Relaxed structures from a DFT study of the reaction O-H* + ZnEt2 → O-ZnEt* + C2H6 (first ligand exchange) on amorphous HfO2 with 6.7 OH per nm²

They can include metastable forms and reference structures, such as a clean host or a free molecule. Learned potentials proposed many of the starting structures, and made any amorphous part.

A slab (C4H24Hf28O63Zn), relaxed in r2SCAN+rVV10 with the first 49 atoms held:
120
Lattice="11.0452 0 0 -0.3012 10.8186 0 0 0 30" pbc="T T F"
H 3.936 6.808 6
O 4.147 7.473 6.655
H 0.503 1.544 7.021
H 2.618 3.776 7.005
O 1.034 0.885 7.479
O 1.971 3.436 7.627
H 6.892 8.544 7.691
O 1.544 9.102 7.87
O 9.528 8.735 8.066
Hf 3.057 7.979 8.209
H 4.377 10.627 8.22
O 2.018 6.307 8.3
O 4.565 9.685 8.312
O 6.901 8.257 8.61
Hf -0.088 9.996 8.559
O 10.165 4.413 8.75
Hf 2.333 1.742 8.914
O 4.261 1.958 8.916
Hf 1.026 4.792 8.981
H 6.879 6.044 8.958
O 9.872 0.572 9.287
O 6.962 5.309 9.578
O 7.571 2.533 9.751
Hf 8.725 8.243 9.782
O 1.72 0.124 9.932
Hf 5.617 9.168 10.042
O 1.548 3.061 10.13
Hf 8.717 4.309 10.109
O 3.958 7.954 10.117
Hf 5.618 2.347 10.356
O 9.403 6.454 10.389
O 10.53 9.066 10.431
O 5.564 0.263 10.567
Hf 8.797 1.012 10.78
O 7.66 9.826 10.836
O 0.983 5.385 10.872
O 5.046 4.194 10.951
O 6.887 7.56 10.973
O 9.74 2.813 11.216
Hf 6.206 5.764 11.69
O 1.466 8.172 11.661
Hf 0.733 10.249 11.7
Hf -0.152 6.857 11.828
Hf 0.517 3.438 11.92
O 7.726 4.499 11.956
O 4.279 2.079 12.061
O 6.846 1.814 12.203
Hf 3.387 7.977 12.179
O 5.192 9.052 12.168
O 9.968 0.168 12.253
O 0.989 1.481 12.339
O 4.167 6.114 12.326
Hf 5.161 0.299 12.637
O 10.296 5.039 12.589
O 2.797 10.185 12.555
Hf 4.022 3.996 12.768
O 9.405 8.094 12.822
Hf 7.381 8.679 12.76
O 2.081 3.895 13.159
O 6.735 6.878 13.457
O 6.701 10.449 13.505
Hf 7.478 3.134 13.596
O 5.778 4.264 13.588
O 0.451 9.905 13.729
O 0.404 6.861 13.915
Hf 10.787 1.065 13.981
O -0.071 3.154 14.214
O 3.02 8.118 14.246
O 8.856 1.732 14.254
O 4.451 0.142 14.536
Hf 10.252 5.143 14.574
O 8.289 4.725 14.775
H 5.723 4.987 14.833
Hf 10.171 8.604 14.778
Hf 2.255 10.095 14.758
O 7.91 8.728 14.897
O 3.194 5.226 15.013
O 1.565 1.229 15.069
O 6.554 1.878 15.066
Hf 7.908 0.15 15.155
O 3.895 2.874 15.2
Hf 1.862 3.331 15.153
Hf 7.486 6.651 15.38
Hf 1.928 6.809 15.378
O 9.614 10.524 15.363
O 9.52 6.819 15.634
O 0.76 5.034 15.828
O 5.819 5.424 15.756
O 0.997 8.639 15.856
Hf 4.907 1.385 16.063
H 9.695 3.179 16.73
O 3.118 10.731 16.71
O 6.559 0.005 16.762
Hf 4.203 4.73 16.787
O 2.433 3.55 17.227
O 2.963 6.49 17.17
H 6.153 9.987 17.231
H 7.499 4.252 17.259
O 7.14 7.187 17.288
O 5.168 2.909 17.531
H 9.283 8.991 17.452
H 2.51 10.799 17.452
H 8.751 2.092 17.734
C 9.244 3.076 17.723
H 1.753 4.044 17.7
H 6.393 6.764 17.752
H 6.028 3.048 17.95
C 8.282 4.23 18.023
H 3.116 6.936 18.007
Zn 9.043 6.048 18.215
H 0.102 7.392 18.265
H 10.066 3.02 18.442
O 4.979 5.593 18.45
C 9.624 8.902 18.489
H 10.352 9.705 18.649
C 10.19 7.515 18.787
H 7.784 4.042 18.989
H 5.517 5.094 19.069
H 8.745 9.116 19.102
H 10.422 7.428 19.854

A slab (C4H24Hf28O63Zn), relaxed in r2SCAN+rVV10 with the first 49 atoms held:
120
Lattice="11.0452 0 0 -0.3012 10.8186 0 0 0 30" pbc="T T F"
H 3.936 6.808 6
O 4.147 7.473 6.655
H 0.503 1.544 7.021
H 2.618 3.776 7.005
O 1.034 0.885 7.479
O 1.971 3.436 7.627
H 6.892 8.544 7.691
O 1.544 9.102 7.87
O 9.528 8.735 8.066
Hf 3.057 7.979 8.209
H 4.377 10.627 8.22
O 2.018 6.307 8.3
O 4.565 9.685 8.312
O 6.901 8.257 8.61
Hf -0.088 9.996 8.559
O 10.165 4.413 8.75
Hf 2.333 1.742 8.914
O 4.261 1.958 8.916
Hf 1.026 4.792 8.981
H 6.879 6.044 8.958
O 9.872 0.572 9.287
O 6.962 5.309 9.578
O 7.571 2.533 9.751
Hf 8.725 8.243 9.782
O 1.72 0.124 9.932
Hf 5.617 9.168 10.042
O 1.548 3.061 10.13
Hf 8.717 4.309 10.109
O 3.958 7.954 10.117
Hf 5.618 2.347 10.356
O 9.403 6.454 10.389
O 10.53 9.066 10.431
O 5.564 0.263 10.567
Hf 8.797 1.012 10.78
O 7.66 9.826 10.836
O 0.983 5.385 10.872
O 5.046 4.194 10.951
O 6.887 7.56 10.973
O 9.74 2.813 11.216
Hf 6.206 5.764 11.69
O 1.466 8.172 11.661
Hf 0.733 10.249 11.7
Hf -0.152 6.857 11.828
Hf 0.517 3.438 11.92
O 7.726 4.499 11.956
O 4.279 2.079 12.061
O 6.846 1.814 12.203
Hf 3.387 7.977 12.179
O 5.192 9.052 12.168
O 9.963 0.168 12.255
O 0.984 1.48 12.336
O 4.169 6.113 12.327
Hf 5.159 0.3 12.637
O 10.299 5.038 12.594
O 2.798 10.182 12.553
Hf 4.02 4.003 12.761
O 9.404 8.09 12.813
Hf 7.382 8.686 12.754
O 2.084 3.877 13.162
O 6.732 6.88 13.459
O 6.699 10.453 13.5
Hf 7.477 3.127 13.603
O 5.771 4.249 13.592
O 0.453 9.902 13.727
O 0.398 6.863 13.918
Hf 10.789 1.066 13.983
O -0.072 3.156 14.229
O 3.022 8.113 14.244
O 8.857 1.732 14.266
O 4.442 0.147 14.536
Hf 10.242 5.146 14.58
O 8.282 4.721 14.776
Hf 10.167 8.596 14.771
Hf 2.252 10.091 14.759
H 5.747 4.936 14.855
O 7.916 8.735 14.878
O 3.2 5.209 15.01
O 1.57 1.227 15.066
O 6.553 1.865 15.072
Hf 7.909 0.14 15.152
Hf 1.864 3.331 15.165
O 3.899 2.868 15.27
Hf 7.464 6.659 15.369
Hf 1.934 6.801 15.375
O 9.621 10.521 15.352
O 9.495 6.826 15.639
O 0.758 5.042 15.827
O 5.841 5.378 15.776
O 0.994 8.623 15.854
Hf 4.916 1.353 16.082
O 3.112 10.703 16.711
Hf 4.204 4.701 16.794
O 6.257 10.787 16.753
O 2.399 3.575 17.241
O 2.97 6.474 17.168
O 6.937 7.358 17.195
H 6.173 9.929 17.191
H 7.662 4.456 17.46
H 9.12 9.476 17.451
H 2.505 10.753 17.457
O 5.13 2.866 17.568
H 9.402 4.271 17.571
H 1.725 4.099 17.69
H 6.243 6.85 17.663
H 3.156 6.937 17.988
H 5.849 2.937 18.2
C 8.484 4.31 18.169
O 4.997 5.589 18.435
H 0.388 8.975 18.363
C 9.263 9.139 18.485
H 8.361 3.306 18.602
Zn 8.721 7.266 18.588
H -0.16 10.583 18.828
C 10.677 9.511 18.943
H 5.642 5.195 19.026
H 8.524 9.712 19.065
C 8.555 5.415 19.227
H 9.377 5.2 19.919
H 7.653 5.381 19.858
H -0.21 9.264 19.996

A slab (C4H24Hf28O63Zn), relaxed in r2SCAN+rVV10 with the first 49 atoms held:
120
Lattice="11.0452 0 0 -0.3012 10.8186 0 0 0 30" pbc="T T F"
H 3.936 6.808 6
O 4.147 7.473 6.655
H 0.503 1.544 7.021
H 2.618 3.776 7.005
O 1.034 0.885 7.479
O 1.971 3.436 7.627
H 6.892 8.544 7.691
O 1.544 9.102 7.87
O 9.528 8.735 8.066
Hf 3.057 7.979 8.209
H 4.377 10.627 8.22
O 2.018 6.307 8.3
O 4.565 9.685 8.312
O 6.901 8.257 8.61
Hf -0.088 9.996 8.559
O 10.165 4.413 8.75
Hf 2.333 1.742 8.914
O 4.261 1.958 8.916
Hf 1.026 4.792 8.981
H 6.879 6.044 8.958
O 9.872 0.572 9.287
O 6.962 5.309 9.578
O 7.571 2.533 9.751
Hf 8.725 8.243 9.782
O 1.72 0.124 9.932
Hf 5.617 9.168 10.042
O 1.548 3.061 10.13
Hf 8.717 4.309 10.109
O 3.958 7.954 10.117
Hf 5.618 2.347 10.356
O 9.403 6.454 10.389
O 10.53 9.066 10.431
O 5.564 0.263 10.567
Hf 8.797 1.012 10.78
O 7.66 9.826 10.836
O 0.983 5.385 10.872
O 5.046 4.194 10.951
O 6.887 7.56 10.973
O 9.74 2.813 11.216
Hf 6.206 5.764 11.69
O 1.466 8.172 11.661
Hf 0.733 10.249 11.7
Hf -0.152 6.857 11.828
Hf 0.517 3.438 11.92
O 7.726 4.499 11.956
O 4.279 2.079 12.061
O 6.846 1.814 12.203
Hf 3.387 7.977 12.179
O 5.192 9.052 12.168
O 9.952 0.164 12.267
O 0.974 1.478 12.337
O 4.18 6.115 12.331
O 2.798 10.175 12.547
Hf 5.157 0.302 12.635
O 10.301 5.037 12.6
Hf 7.392 8.698 12.748
Hf 4.016 4.009 12.752
O 9.409 8.1 12.78
O 2.087 3.846 13.163
O 6.773 6.864 13.483
O 6.69 10.455 13.492
Hf 7.477 3.125 13.615
O 5.756 4.232 13.611
O 0.454 9.908 13.727
O 0.393 6.873 13.912
Hf 10.793 1.068 13.994
O 3.032 8.107 14.238
O 8.86 1.73 14.258
O -0.073 3.16 14.25
O 4.421 0.179 14.524
Hf 10.215 5.161 14.586
Hf 10.161 8.602 14.744
O 8.268 4.704 14.778
O 7.962 8.773 14.839
Hf 2.249 10.094 14.759
H 5.763 4.873 14.895
O 3.187 5.165 15.002
Hf 7.919 0.134 15.141
O 1.579 1.225 15.067
O 6.563 1.866 15.096
Hf 1.855 3.34 15.179
O 3.886 2.846 15.386
Hf 7.388 6.699 15.396
Hf 1.939 6.802 15.365
O 9.637 10.528 15.396
O 9.438 6.855 15.587
O 0.742 5.072 15.833
O 5.847 5.313 15.822
O 0.999 8.611 15.856
Hf 4.948 1.299 16.113
H 5.191 7.613 16.547
O 6.124 7.865 16.573
O 3.14 10.636 16.7
O 6.25 10.692 16.703
Hf 4.198 4.62 16.798
H 6.1 9.738 16.894
O 3.13 6.541 17.08
H 8.089 5.168 17.187
O 2.34 3.618 17.274
H 2.609 10.58 17.499
O 5.116 2.786 17.624
H 1.666 4.172 17.683
H 3.237 6.961 17.941
C 8.134 5.735 18.131
H 9.107 6.235 18.118
H 5.825 2.875 18.264
H 4.177 8.873 18.439
O 4.898 5.417 18.548
Zn 6.661 7.012 18.584
H 8.94 3.918 19.096
C 8.151 4.665 19.238
H 7.206 4.113 19.293
H 5.162 4.88 19.298
C 4.373 8.62 19.488
H 6.413 9.317 19.576
H 3.786 7.728 19.735
C 5.864 8.381 19.742
H 3.957 9.44 20.088
H 8.302 5.111 20.225
H 6.017 8.139 20.799

A slab (C4H24Hf28O63Zn), relaxed in r2SCAN+rVV10 with the first 49 atoms held:
120
Lattice="11.0452 0 0 -0.3012 10.8186 0 0 0 30" pbc="T T F"
H 3.936 6.808 6
O 4.146 7.474 6.655
H 0.503 1.544 7.021
H 2.618 3.776 7.006
O 1.034 0.885 7.479
O 1.971 3.436 7.627
H 6.892 8.544 7.691
O 1.544 9.102 7.87
O 9.528 8.735 8.066
Hf 3.057 7.979 8.209
H 4.377 10.627 8.22
O 2.018 6.307 8.3
O 4.565 9.685 8.312
O 6.901 8.256 8.61
Hf -0.088 9.996 8.558
O 10.165 4.413 8.75
Hf 2.333 1.742 8.914
O 4.261 1.958 8.916
Hf 1.026 4.792 8.981
H 6.879 6.044 8.958
O 9.872 0.572 9.287
O 6.962 5.309 9.578
O 7.57 2.533 9.751
Hf 8.725 8.243 9.782
O 1.72 0.124 9.932
Hf 5.617 9.168 10.042
O 1.548 3.061 10.13
Hf 8.717 4.309 10.109
O 3.958 7.954 10.117
Hf 5.618 2.347 10.356
O 9.403 6.454 10.39
O 10.53 9.066 10.431
O 5.564 0.263 10.567
Hf 8.797 1.012 10.78
O 7.66 9.826 10.836
O 0.983 5.385 10.872
O 5.046 4.194 10.951
O 6.887 7.56 10.973
O 9.74 2.813 11.216
Hf 6.206 5.764 11.69
O 1.466 8.172 11.661
Hf 0.732 10.249 11.7
Hf -0.152 6.857 11.828
Hf 0.517 3.438 11.92
O 7.726 4.499 11.956
O 4.279 2.08 12.061
O 6.846 1.814 12.203
Hf 3.387 7.977 12.179
O 5.192 9.052 12.168
O 9.96 0.166 12.26
O 0.981 1.479 12.339
O 4.168 6.113 12.325
Hf 5.155 0.299 12.638
O 10.3 5.037 12.595
O 2.798 10.183 12.553
Hf 4.02 4.003 12.762
O 9.406 8.091 12.807
Hf 7.384 8.691 12.751
O 2.084 3.875 13.162
O 6.729 6.883 13.458
O 6.695 10.453 13.498
Hf 7.478 3.124 13.605
O 5.771 4.247 13.595
O 0.45 9.905 13.729
O 0.392 6.868 13.918
Hf 10.79 1.064 13.989
O -0.072 3.155 14.233
O 3.026 8.115 14.24
O 8.859 1.727 14.264
O 4.442 0.155 14.537
Hf 10.242 5.144 14.58
O 8.282 4.716 14.779
Hf 10.167 8.599 14.767
Hf 2.253 10.094 14.761
H 5.743 4.931 14.858
O 7.929 8.741 14.862
O 3.203 5.208 15.008
O 1.572 1.227 15.068
O 6.559 1.866 15.08
Hf 7.913 0.134 15.15
Hf 1.866 3.333 15.166
O 3.897 2.865 15.276
Hf 7.45 6.657 15.363
Hf 1.937 6.806 15.371
O 9.624 10.519 15.382
O 9.489 6.824 15.641
O 0.765 5.052 15.818
O 5.837 5.378 15.778
O 1 8.629 15.85
Hf 4.923 1.356 16.087
O 3.124 10.698 16.711
Hf 4.2 4.707 16.797
O 6.266 10.771 16.75
H 9.858 3.697 17.037
O 6.913 7.449 17.142
O 2.397 3.577 17.244
O 2.966 6.481 17.163
H 6.174 9.895 17.154
H 7.553 4.593 17.49
H 2.532 10.726 17.469
O 5.145 2.878 17.567
H 6.243 6.953 17.649
H 1.719 4.094 17.695
H 9.687 9.018 17.764
C 9.419 3.672 18.04
H 3.147 6.939 17.988
H 9.023 2.657 18.177
H 5.899 2.977 18.155
C 8.356 4.76 18.218
Zn 8.935 6.654 18.198
O 4.972 5.6 18.443
H 0.818 7.926 18.426
H 10.248 3.787 18.745
C 9.743 8.369 18.65
H 5.627 5.186 19.009
H 7.889 4.638 19.209
C 0.138 8.345 19.171
H 9.09 8.852 19.388
H 0.511 9.347 19.416
H 0.23 7.74 20.076

A slab (C2H18Hf28O63Zn), relaxed in r2SCAN+rVV10 with the first 49 atoms held:
112
Lattice="11.0452 0 0 -0.3012 10.8186 0 0 0 30" pbc="T T F"
H 3.936 6.808 6
O 4.147 7.473 6.655
H 0.503 1.544 7.021
H 2.618 3.776 7.005
O 1.034 0.885 7.479
O 1.971 3.436 7.627
H 6.892 8.544 7.691
O 1.544 9.102 7.87
O 9.528 8.735 8.066
Hf 3.057 7.979 8.209
H 4.377 10.627 8.22
O 2.018 6.307 8.3
O 4.565 9.685 8.312
O 6.901 8.257 8.61
Hf -0.088 9.996 8.559
O 10.165 4.413 8.75
Hf 2.333 1.742 8.914
O 4.261 1.958 8.916
Hf 1.026 4.792 8.981
H 6.879 6.044 8.958
O 9.872 0.572 9.287
O 6.962 5.309 9.578
O 7.571 2.533 9.751
Hf 8.725 8.243 9.782
O 1.72 0.124 9.932
Hf 5.617 9.168 10.042
O 1.548 3.061 10.13
Hf 8.717 4.309 10.109
O 3.958 7.954 10.117
Hf 5.618 2.347 10.356
O 9.403 6.454 10.389
O 10.53 9.066 10.431
O 5.564 0.263 10.567
Hf 8.797 1.012 10.78
O 7.66 9.826 10.836
O 0.983 5.385 10.872
O 5.046 4.194 10.951
O 6.887 7.56 10.973
O 9.74 2.813 11.216
Hf 6.206 5.764 11.69
O 1.466 8.172 11.661
Hf 0.733 10.249 11.7
Hf -0.152 6.857 11.828
Hf 0.517 3.438 11.92
O 7.726 4.499 11.956
O 4.279 2.079 12.061
O 6.846 1.814 12.203
Hf 3.387 7.977 12.179
O 5.192 9.052 12.168
O 9.98 0.16 12.248
O 0.995 1.485 12.346
O 4.175 6.119 12.335
Hf 5.151 0.299 12.642
O 10.294 5.044 12.599
O 2.797 10.184 12.551
Hf 4.028 3.982 12.794
O 9.413 8.099 12.814
Hf 7.385 8.69 12.753
O 2.073 3.928 13.146
O 6.762 6.881 13.461
O 6.701 10.455 13.497
Hf 7.491 3.137 13.584
O 5.801 4.288 13.578
O 0.462 9.911 13.736
O 0.416 6.869 13.92
Hf 10.789 1.059 13.981
O 8.862 1.722 14.216
O -0.075 3.154 14.215
O 3.023 8.128 14.255
O 4.447 0.16 14.53
Hf 10.255 5.155 14.585
O 8.301 4.713 14.82
H 5.763 4.983 14.819
Hf 10.175 8.611 14.761
Hf 2.277 10.113 14.76
O 7.919 8.745 14.884
O 3.207 5.243 15.005
Hf 7.901 0.164 15.143
O 1.562 1.231 15.075
O 6.582 1.902 15.071
O 3.89 2.884 15.072
Hf 1.855 3.318 15.123
Hf 7.484 6.662 15.371
Hf 1.935 6.818 15.382
O 9.614 10.525 15.384
O 9.51 6.841 15.627
O 0.767 5.04 15.827
O 5.846 5.414 15.752
O 0.997 8.632 15.875
Hf 4.922 1.449 16.082
H 8.997 2.657 16.575
Hf 4.198 4.678 16.738
O 3.128 10.772 16.712
O 6.21 10.784 16.713
H 5.976 9.906 17.037
O 2.404 3.54 17.193
O 2.988 6.443 17.208
O 6.932 7.318 17.221
H 2.811 0.06 17.441
O 5.123 2.928 17.446
C 9.151 2.493 17.645
H 1.711 4.079 17.593
H 7.561 7.853 17.712
H 10.233 2.389 17.804
H 8.705 1.525 17.902
H 3.089 6.942 18.02
Zn 6.639 3.882 18.21
H 9.03 4.577 18.213
H 5.797 6.207 18.185
O 5.313 5.376 18.371
C 8.541 3.63 18.471
H 8.741 3.473 19.535

A slab (C2H18Hf28O63Zn), relaxed in r2SCAN+rVV10 with the first 49 atoms held:
112
Lattice="11.0452 0 0 -0.3012 10.8186 0 0 0 30" pbc="T T F"
H 3.936 6.808 6
O 4.147 7.473 6.655
H 0.503 1.544 7.021
H 2.618 3.776 7.005
O 1.034 0.885 7.479
O 1.971 3.436 7.627
H 6.892 8.544 7.691
O 1.544 9.102 7.87
O 9.528 8.735 8.066
Hf 3.057 7.979 8.209
H 4.377 10.627 8.22
O 2.018 6.307 8.3
O 4.565 9.685 8.312
O 6.901 8.257 8.61
Hf -0.088 9.996 8.559
O 10.165 4.413 8.75
Hf 2.333 1.742 8.914
O 4.261 1.958 8.916
Hf 1.026 4.792 8.981
H 6.879 6.044 8.958
O 9.872 0.572 9.287
O 6.962 5.309 9.578
O 7.571 2.533 9.751
Hf 8.725 8.243 9.782
O 1.72 0.124 9.932
Hf 5.617 9.168 10.042
O 1.548 3.061 10.13
Hf 8.717 4.309 10.109
O 3.958 7.954 10.117
Hf 5.618 2.347 10.356
O 9.403 6.454 10.389
O 10.53 9.066 10.431
O 5.564 0.263 10.567
Hf 8.797 1.012 10.78
O 7.66 9.826 10.836
O 0.983 5.385 10.872
O 5.046 4.194 10.951
O 6.887 7.56 10.973
O 9.74 2.813 11.216
Hf 6.206 5.764 11.69
O 1.466 8.172 11.661
Hf 0.733 10.249 11.7
Hf -0.152 6.857 11.828
Hf 0.517 3.438 11.92
O 7.726 4.499 11.956
O 4.279 2.079 12.061
O 6.846 1.814 12.203
Hf 3.387 7.977 12.179
O 5.192 9.052 12.168
O 9.987 0.167 12.24
O 1.009 1.492 12.35
O 4.19 6.125 12.351
O 2.797 10.187 12.548
Hf 5.124 0.287 12.631
O 10.285 5.046 12.595
Hf 4.041 3.954 12.835
O 9.406 8.104 12.796
Hf 7.376 8.708 12.756
O 2.071 4.016 13.15
Hf 7.527 3.151 13.542
O 6.747 6.892 13.478
O 6.682 10.481 13.513
O 5.826 4.288 13.608
O 0.459 9.913 13.73
O 0.394 6.88 13.923
Hf 10.786 1.059 13.98
O 8.85 1.711 14.216
O -0.066 3.151 14.181
O 3.018 8.127 14.246
O 4.471 0.117 14.536
Hf 10.253 5.159 14.582
O 3.849 2.775 14.844
O 8.311 4.686 14.81
Hf 10.164 8.605 14.752
O 7.943 8.772 14.845
Hf 2.262 10.094 14.766
H 5.841 4.804 14.939
O 1.536 1.225 15.088
Hf 1.876 3.301 15.096
O 3.294 5.268 15.109
Hf 7.909 0.152 15.16
O 6.642 2.042 15.222
Hf 7.447 6.702 15.379
Hf 1.937 6.81 15.379
O 9.618 10.526 15.385
O 9.475 6.842 15.621
O 0.788 5.026 15.793
O 5.985 5.177 15.902
O 1.004 8.639 15.858
Hf 4.845 1.46 16.04
H 9.97 2.616 16.501
O 3.384 0.001 16.71
O 6.171 10.81 16.672
Zn 7.001 3.455 16.855
Hf 4.177 4.8 16.913
O 6.619 7.607 16.933
H 6.007 9.906 16.99
O 2.458 3.51 17.171
O 5.097 3.004 17.339
O 2.825 6.519 17.251
H 2.748 0.128 17.421
C 9.694 2.559 17.558
H 1.721 3.98 17.583
H 6.076 7.122 17.577
H 9.347 1.535 17.739
H 9.043 4.607 17.795
C 8.631 3.597 17.919
H 2.934 7.039 18.049
H 10.618 2.674 18.14
O 4.953 5.756 18.505
H 8.374 3.508 18.979
H 5.578 5.292 19.069

A slab (C2H18Hf28O63Zn), relaxed in r2SCAN+rVV10 with the first 49 atoms held:
112
Lattice="11.0452 0 0 -0.3012 10.8186 0 0 0 30" pbc="T T F"
H 3.936 6.808 6
O 4.147 7.473 6.655
H 0.503 1.544 7.021
H 2.618 3.776 7.005
O 1.034 0.885 7.479
O 1.971 3.436 7.627
H 6.892 8.544 7.691
O 1.544 9.102 7.87
O 9.528 8.735 8.066
Hf 3.057 7.979 8.209
H 4.377 10.627 8.22
O 2.018 6.307 8.3
O 4.565 9.685 8.312
O 6.901 8.257 8.61
Hf -0.088 9.996 8.559
O 10.165 4.413 8.75
Hf 2.333 1.742 8.914
O 4.261 1.958 8.916
Hf 1.026 4.792 8.981
H 6.879 6.044 8.958
O 9.872 0.572 9.287
O 6.962 5.309 9.578
O 7.571 2.533 9.751
Hf 8.725 8.243 9.782
O 1.72 0.124 9.932
Hf 5.617 9.168 10.042
O 1.548 3.061 10.13
Hf 8.717 4.309 10.109
O 3.958 7.954 10.117
Hf 5.618 2.347 10.356
O 9.403 6.454 10.389
O 10.53 9.066 10.431
O 5.564 0.263 10.567
Hf 8.797 1.012 10.78
O 7.66 9.826 10.836
O 0.983 5.385 10.872
O 5.046 4.194 10.951
O 6.887 7.56 10.973
O 9.74 2.813 11.216
Hf 6.206 5.764 11.69
O 1.466 8.172 11.661
Hf 0.733 10.249 11.7
Hf -0.152 6.857 11.828
Hf 0.517 3.438 11.92
O 7.726 4.499 11.956
O 4.279 2.079 12.061
O 6.846 1.814 12.203
Hf 3.387 7.977 12.179
O 5.192 9.052 12.168
O 9.982 0.17 12.246
O 4.189 6.123 12.35
O 1.006 1.493 12.353
O 2.794 10.187 12.547
Hf 5.128 0.289 12.631
O 10.288 5.043 12.597
Hf 4.043 3.957 12.837
O 9.407 8.102 12.797
Hf 7.377 8.707 12.754
O 2.071 4.011 13.152
Hf 7.525 3.149 13.544
O 6.743 6.894 13.477
O 6.686 10.479 13.505
O 5.826 4.288 13.612
O 0.456 9.913 13.731
O 0.397 6.876 13.923
Hf 10.784 1.061 13.986
O 8.851 1.717 14.234
O -0.067 3.152 14.197
O 3.019 8.124 14.245
O 4.469 0.105 14.534
Hf 10.257 5.158 14.583
O 8.31 4.701 14.795
Hf 10.166 8.607 14.752
O 7.943 8.772 14.843
Hf 2.26 10.088 14.763
O 3.85 2.774 14.854
H 5.862 4.79 14.951
O 1.538 1.225 15.09
Hf 1.878 3.303 15.099
O 3.301 5.262 15.105
Hf 7.904 0.148 15.157
O 6.616 2.012 15.181
Hf 7.45 6.699 15.373
Hf 1.943 6.806 15.381
O 9.616 10.528 15.392
O 9.479 6.846 15.617
O 0.793 5.027 15.799
O 6.007 5.161 15.914
O 1.005 8.634 15.857
Hf 4.839 1.448 16.035
O 3.079 10.807 16.709
O 6.173 10.807 16.674
H 9.483 3.049 16.86
Zn 7.018 3.386 16.873
Hf 4.194 4.788 16.906
O 6.628 7.598 16.936
H 6.015 9.907 17.003
O 2.473 3.505 17.173
O 2.849 6.515 17.243
O 5.127 2.992 17.339
H 2.744 0.113 17.419
H 1.746 3.975 17.603
H 6.093 7.112 17.585
C 8.791 3.289 17.68
H 9.241 5.439 17.788
H 2.958 7.027 18.048
H 8.823 2.429 18.358
C 9.266 4.544 18.417
O 4.952 5.73 18.516
H 10.3 4.449 18.772
H 5.555 5.259 19.097
H 8.647 4.753 19.293

A slab (C2H18Hf28O63Zn), relaxed in r2SCAN+rVV10 with the first 49 atoms held:
112
Lattice="11.0452 0 0 -0.3012 10.8186 0 0 0 30" pbc="T T F"
H 3.936 6.808 6
O 4.146 7.474 6.655
H 0.503 1.544 7.021
H 2.618 3.776 7.006
O 1.034 0.885 7.479
O 1.971 3.436 7.627
H 6.892 8.544 7.691
O 1.544 9.102 7.87
O 9.528 8.735 8.066
Hf 3.057 7.979 8.209
H 4.377 10.627 8.22
O 2.018 6.307 8.3
O 4.565 9.685 8.312
O 6.901 8.256 8.61
Hf -0.088 9.996 8.558
O 10.165 4.413 8.75
Hf 2.333 1.742 8.914
O 4.261 1.958 8.916
Hf 1.026 4.792 8.981
H 6.879 6.044 8.958
O 9.872 0.572 9.287
O 6.962 5.309 9.578
O 7.57 2.533 9.751
Hf 8.725 8.243 9.782
O 1.72 0.124 9.932
Hf 5.617 9.168 10.042
O 1.548 3.061 10.13
Hf 8.717 4.309 10.109
O 3.958 7.954 10.117
Hf 5.618 2.347 10.356
O 9.403 6.454 10.39
O 10.53 9.066 10.431
O 5.564 0.263 10.567
Hf 8.797 1.012 10.78
O 7.66 9.826 10.836
O 0.983 5.385 10.872
O 5.046 4.194 10.951
O 6.887 7.56 10.973
O 9.74 2.813 11.216
Hf 6.206 5.764 11.69
O 1.466 8.172 11.661
Hf 0.732 10.249 11.7
Hf -0.152 6.857 11.828
Hf 0.517 3.438 11.92
O 7.726 4.499 11.956
O 4.279 2.08 12.061
O 6.846 1.814 12.203
Hf 3.387 7.977 12.179
O 5.192 9.052 12.168
O 9.95 0.158 12.265
O 0.973 1.469 12.336
O 4.176 6.114 12.324
Hf 5.151 0.303 12.634
O 10.298 5.033 12.591
O 2.8 10.174 12.553
Hf 7.384 8.698 12.743
Hf 4.026 4.016 12.774
O 9.405 8.09 12.79
O 2.092 3.826 13.149
O 6.735 6.884 13.465
O 6.686 10.457 13.494
Hf 7.485 3.126 13.608
O 5.776 4.237 13.624
O 0.455 9.901 13.727
O 0.387 6.87 13.912
Hf 10.786 1.054 13.987
O -0.076 3.148 14.226
O 3.04 8.11 14.245
O 8.859 1.721 14.262
O 4.426 0.179 14.533
Hf 10.238 5.159 14.575
O 8.287 4.707 14.798
Hf 10.173 8.585 14.751
O 7.941 8.756 14.837
Hf 2.256 10.073 14.757
H 5.816 4.872 14.932
O 3.225 5.164 14.927
Hf 7.917 0.125 15.142
O 1.571 1.216 15.073
O 6.569 1.865 15.105
Hf 1.854 3.301 15.147
O 3.9 2.856 15.326
Hf 7.437 6.695 15.367
Hf 1.972 6.79 15.399
O 9.631 10.511 15.39
O 9.471 6.835 15.625
O 0.768 5.043 15.804
O 5.883 5.329 15.85
O 1.005 8.61 15.851
Hf 4.94 1.324 16.102
Hf 4.15 4.683 16.729
O 3.144 10.643 16.709
O 6.261 10.707 16.722
O 6.691 7.64 16.984
H 6.174 9.787 17.033
O 2.999 6.439 17.116
O 2.34 3.6 17.233
H 2.582 10.619 17.489
O 5.045 2.84 17.608
H 1.665 4.191 17.587
H 6.172 7.079 17.575
H 5.484 2.843 18.459
O 4.872 5.59 18.519
Zn 3.681 7.27 18.647
H 4.777 10.227 18.921
H 5.556 5.289 19.119
H 5.853 9.168 19.811
C 4.875 9.653 19.845
C 3.732 8.644 20
H 2.77 9.167 20.008
H 4.898 10.37 20.674
H 3.805 8.145 20.972
